First-principles data

optB88-vdW//r2SCAN+rVV10 predicts that RuO4 adsorbed on a full inhibitor layer of hexanethiol (bound by HexSH → C6H13S* + ½ H2; 5.7 per nm²) on bare Ru(0001) slab (1.57 nm² supercell) (remark: not checked against measurements; the adsorbed precursor is ionized, so this holds only at about one per cell) has a non-dissociative adsorption energy (negative if bound) of -1.11 eV. HSE06 predicts that interstitial O near the interface of HfO2/SiO2 on Si(001) (0.6 Å into the Si from interface 1, the upper (001) face of Si against SiO2, bonded to 2 Si at charge 0, bonded to 2 Si at charge -2) (remark: one site in one model; this method missed its lab check) has a Fermi-contact term A_iso for Si-29, atom of highest spin density, q = -1 of -168.4 MHz.